Computed values

A neutral Hf-on-Co antisite (HfCo) (9-fold site) in HfCoAl [P31m] (27-atom host supercell, chemical potentials taken from the elemental phases) was studied in DFT (PBEsol), where its energy of formation equals 3.10 eV. Within BEEF-vdW, a neutral Al-on-Sc antisite (AlSc) (site 1 of 3) in ordered Sc0.5Al0.5N [P4mm] (48-atom host supercell, chemical potentials taken from the elemental phases) (remark: doubtful: it includes the strain energy of another functional's geometry) is found to have an energy of formation of 0.95 eV. A neutral Fe-on-Co antisite (11-fold site) in Fe2Co3Pt [P-3m1] (36-atom cell, from the pure elements) was studied in DFT (PBEsol), where its energy of formation equals 0.06 eV. Within MACE-MPA-0 (machine-learned potential), a neutral Rh monovacancy (VRh) in Ir2RhAl3 [P4/mmm] (24-atom host supercell, chemical potentials taken from the elemental phases) is found to have an energy of formation of 2.15 eV. Within HSE06 hybrid DFT, a neutral Cd monovacancy (VCd) (site 4 of 4) in Cd4HgZnTe6 [Cm] (36-atom host supercell, chemical potentials taken from the elemental phases) (remark: doubtful: it includes the strain energy of another functional's geometry) is found to have an energy of formation of 3.33 eV. Within r2SCAN+SOC, a neutral Se monovacancy (VSe) (site 2 of 3) in ordered ZnS0.5Se0.375Te0.125 [P3m1] (48-atom host supercell, chemical potentials taken from the elemental phases) (remark: doubtful: it includes the strain energy of another functional's geometry) is found to have an energy of formation of 4.08 eV. A neutral N vacancy (site 1 of 2) in Y3Zr2N4 [P-3m1] (36-atom cell, from the pure elements) was studied in PET-OMAD-S (machine-learned potential), where its energy of formation equals 4.00 eV. Within MACE-MPA-0 (machine-learned potential), a neutral P monovacancy (VP) (site 1 of 3) in ordered GaP0.625Sb0.375 [R3] (32-atom host supercell, chemical potentials taken from the elemental phases) is found to have an energy of formation of 1.11 eV. Within DFT (PBEsol), a neutral Al monovacancy (VAl) (next to 4 Al and 12 Fe) in ScFe8Al3 [P3m1] (36-atom host supercell, chemical potentials taken from the elemental phases) is found to have an energy of formation of 3.12 eV. Within DFT (PBEsol), a neutral Mg-on-vanadium antisite (Mg_V) (site 4 of 4) in MgV4O8 [Pm] (26-atom host supercell, chemical potentials taken from the elemental phases) is found to have an energy of formation of -1.06 eV. A neutral Se interstitial in K2SnSe3 [P-1] (36-atom cell, from the pure elements) was studied in DFT-LDA (remark: doubtful: it includes the strain energy of another functional's geometry), where its energy of formation equals 0.32 eV. Within r2SCAN+SOC, a neutral N monovacancy (VN) (site 3 of 5) in Ga5AlN5P [Cm] (36-atom host supercell, chemical potentials taken from the elemental phases) (remark: doubtful: it includes the strain energy of another functional's geometry) is found to have an energy of formation of 2.74 eV.